Q: What does GGA-PBEsol give for the (311) surface of diamond cubic Si (space group Fd-3m) (13.1 Å film, hydrogen-capped)?
A: The IP is 4.82 eV.

Q: What does HSE06+D3 give for a two-dimensional crystal of monoclinic diindium trisulfide (space group Cm) (number of layers: 3) (remark: doubtful)?
A: The IP is 6.75 eV.

Q: What does r2SCAN+D4 give for monoclinic Cd3SSeTe (010) (space group Cc) (3.8 Å thick film)?
A: The IP is 5.75 eV.

Q: What does LDA give for the (100) surface of AgIBr2 (space group C2/m) (3.7 Å film)?
A: The IP is 5.68 eV.

Task: estimate the r²SCAN result for a two-dimensional crystal of trigonal SbSeCl (space group P3m1) (thickness 1 layer) (remark: doubtful).
Answer: IP 5.99 eV

Q: What does GGA-PBEsol give for the (100) surface of LuBiO4 (space group P21/c) (7.6 Å film)?
A: The IP is 5.66 eV.

Task: estimate the r2SCAN+D3(BJ) result for a two-dimensional crystal of rhombohedral ordered GaSe0.5S0.5 (space group R3m) (number of layers: 2) (remark: doubtful).
Answer: IP 5.72 eV

Task: estimate the r²SCAN result for tetragonal KGaPo2 (101) (space group I4/mcm) (8.2 Å thick film).
Answer: IP 4.66 eV

Q: What does GGA-PBEsol give for the (100) surface of ZrTaN3 (space group Pnma) (11.4 Å film)?
A: The IP is 5.56 eV.

Task: estimate the r2SCAN+rVV10 result for monoclinic LiMgCl2Br (001) (space group P2_1/m) (9.0 Å thick film).
Answer: IP 8.12 eV

Task: estimate the HSE result for the (100) surface of Pb2OF2 (space group P42/nmc) (8.2 Å film).
Answer: IP 7.06 eV

Task: estimate the HSE06+D3 result for a two-dimensional crystal of monoclinic ZrSnS4 (space group Cm) (number of layers: 4).
Answer: IP 7.23 eV